DFT results

formula & space group & theory & result \\
\hline
rubidium gold carbide (RbAuC$_2$) & #131 & AM05 & highest zone-center phonon frequency of the computed cell 1997 cm^-1 \\
Rb2Na4Ag2SO3 & Pm & DFT-r2SCAN & highest zone-center phonon frequency of the computed cell 580.5 cm^-1 \\
intermetallic LiZrPdGa & #119 & r2SCAN+D3(BJ)-ATM & highest zone-center phonon frequency of the computed cell 410.1 cm^-1 \\
MnCdTe2 & P-4m2 & DFT-HSE06 & highest zone-center phonon frequency of the computed cell 183.3 cm^-1; highest spin magnetic moment among all atomic sites 4.670 μB; alloy formation enthalpy from the F$\bar{4}$3m parent compounds CdTe and MnTe -5.866 meV atom⁻¹ \\
ordered Mg$_{0.5}$Zn$_{0.5}$O & #122 & DFT-r2SCAN & highest zone-center phonon frequency of the computed cell 552.9 cm^-1 \\
calcium chloride & #225 & DFT-r2SCAN & highest zone-center phonon frequency of the computed cell 232.6 cm^-1 \\
hafnium aluminum germanide (Hf$_2$AlGe$_2$) & #12 & PET-OMAD-S (machine-learned potential) & highest zone-center phonon frequency of the computed cell 382.5 cm^-1 \\
CsZnSbBr5Cl & P1 & DFT-r2SCAN & highest zone-center phonon frequency of the computed cell 218.9 cm^-1; alloy formation enthalpy from the P312 parent compounds CsZnSbCl$_6$ and CsZnSbBr$_6$ -0.705 meV atom⁻¹ \\
potassium barium gallium oxide (KBaGaO$_3$) & #12 & DFT-PBEsol & highest zone-center phonon frequency of the computed cell 704.2 cm^-1 \\
ordered CsBa$_{0.5}$Sr$_{0.5}$As$_{0.5}$Sb$_{0.5}$ & #25 & DFT-PBEsol & highest zone-center phonon frequency of the computed cell 135.9 cm^-1; alloy formation enthalpy from the P4mm parent compounds Cs$_2$Sr$_2$AsSb and Cs$_2$Ba$_2$AsSb 8.294 meV atom⁻¹ \\
silver oxide & #74 & DFT-r2SCAN & highest zone-center phonon frequency of the computed cell 493.2 cm^-1 \\
wurtzite magnesium sulfide & - & DFT-r2SCAN & highest zone-center phonon frequency of the computed cell 342.2 cm^-1 \\